Calculated properties

HgZnS2 (P3m1) by Stillinger-Weber (force field) -> Hill shear modulus 28.09 GPa, polycrystalline Young's modulus (Hill) 76.07 GPa, elastic tensor component C11 130.3 GPa, elastic tensor component C12 67.37 GPa, elastic tensor component C13 63.92 GPa, elastic tensor component C33 130.1 GPa
ordered GaAs0.2Sb0.8 (R3m) by PET-MAD-S 1.6 (machine-learned potential) -> Hill shear modulus 31.84 GPa, polycrystalline Young's modulus (Hill) 79.30 GPa, elastic tensor component C11 98.89 GPa, elastic tensor component C12 31.00 GPa, elastic tensor component C13 24.58 GPa, elastic tensor component C33 109.2 GPa
Zr3Sc (Pm-3m) by MACE-MPA-0 (machine-learned potential) -> Hill shear modulus 31.86 GPa, polycrystalline Young's modulus (Hill) 83.30 GPa, elastic tensor component C11 91.35 GPa, elastic tensor component C12 62.30 GPa, elastic tensor component C44 53.52 GPa, Poisson's ratio (Voigt–Reuss–Hill average) 0.307
ordered SrHf0.5Zr0.5O3 (P4/mmm) by GGA-PBEsol -> Hill shear modulus 99.87 GPa, polycrystalline Young's modulus (Hill) 250.6 GPa, elastic tensor component C11 359.3 GPa, elastic tensor component C12 75.79 GPa, elastic tensor component C13 75.81 GPa
diamond-cubic Ge by LDA -> Hill shear modulus 47.84 GPa, polycrystalline Young's modulus (Hill) 116.4 GPa, elastic tensor component C11 115.0 GPa, elastic tensor component C12 44.98 GPa, elastic tensor component C44 58.99 GPa, Poisson's ratio (Voigt–Reuss–Hill average) 0.216; vs experiment: shear modulus = 54.8 GPa, Young's modulus = 128 GPa, C11 = 129 GPa (cubic, single crystal, 298 K), C12 = 48.3 GPa (single crystal, 298 K, adiabatic), C44 = 67.1 GPa (single crystal, 298 K), Poisson's ratio = 0.28
Ga3As2P (P3m1) by PET-MAD-S 1.6+D3(BJ) (machine-learned potential) -> Hill shear modulus 43.87 GPa, polycrystalline Young's modulus (Hill) 108.9 GPa, elastic tensor component C11 136.8 GPa, elastic tensor component C12 40.57 GPa, elastic tensor component C13 32.24 GPa, elastic tensor component C33 146.6 GPa
ordered MgTi0.5Zr0.5O3 (R3) by MACE-MPA-0 (machine-learned potential) -> Hill shear modulus 75.37 GPa, polycrystalline Young's modulus (Hill) 192.8 GPa, elastic tensor component C11 282.5 GPa, elastic tensor component C12 123.5 GPa, elastic tensor component C13 75.58 GPa, elastic tensor component C33 219.3 GPa
Cd2ZnO3 (P-6m2) by SevenNet-0 (machine-learned potential) -> Hill shear modulus 24.66 GPa, polycrystalline Young's modulus (Hill) 68.96 GPa, elastic tensor component C11 138.1 GPa, elastic tensor component C12 110.2 GPa, elastic tensor component C13 91.68 GPa, elastic tensor component C33 151.3 GPa
LaY3Pt4Bi4 (Cm) by PET-OMAD-S (machine-learned potential) -> Hill shear modulus 42.64 GPa, polycrystalline Young's modulus (Hill) 110.5 GPa
CrRuPt2Cd2 (R3m) by PET-OMat-S (machine-learned potential) -> Hill shear modulus 18.57 GPa, polycrystalline Young's modulus (Hill) 49.53 GPa, elastic tensor component C11 71.33 GPa, elastic tensor component C12 36.91 GPa, elastic tensor component C13 33.41 GPa, elastic tensor component C33 99.71 GPa
ordered Ge0.8Sn0.2 (I-4m2) by GFN1-xTB (tight binding) -> Hill shear modulus 28.21 GPa, polycrystalline Young's modulus (Hill) 74.29 GPa, elastic tensor component C11 105.6 GPa, elastic tensor component C12 43.86 GPa, elastic tensor component C13 53.21 GPa, elastic tensor component C33 96.50 GPa
TiNiSi4 (F222) by SevenNet-l3i5 (machine-learned potential) (remark: doubtful: it relaxed to a cell whose proportions differ from the given one's by over 8%) -> Hill shear modulus 37.91 GPa, polycrystalline Young's modulus (Hill) 103.9 GPa, Poisson's ratio (Voigt–Reuss–Hill average) 0.370, longitudinal wave speed c_L in a polycrystal 6.326 km s⁻¹, polycrystalline shear wave velocity 2.875 km s⁻¹, Debye temperature (elastic) 408.2 K
TaNiSi2 (Pmn21) by MACE-MPA-0 (machine-learned potential) -> Hill shear modulus 47.36 GPa, polycrystalline Young's modulus (Hill) 132.3 GPa
CsPbClBr2 (P4/mmm) by GGA-PBE -> Hill shear modulus 8.50 GPa, polycrystalline Young's modulus (Hill) 22.30 GPa, elastic tensor component C11 44.05 GPa, elastic tensor component C12 6.65 GPa, elastic tensor component C13 7.35 GPa
SnPbSi (Cm) by PET-OMAD-S (machine-learned potential) -> Hill shear modulus 18.32 GPa, polycrystalline Young's modulus (Hill) 48.20 GPa
MgCd2Co3O6 (P3m1) by MACE-MPA-0 (machine-learned potential) -> Hill shear modulus 25.40 GPa, polycrystalline Young's modulus (Hill) 71.11 GPa, elastic tensor component C11 161.0 GPa, elastic tensor component C12 102.3 GPa, elastic tensor component C13 90.64 GPa, elastic tensor component C33 176.4 GPa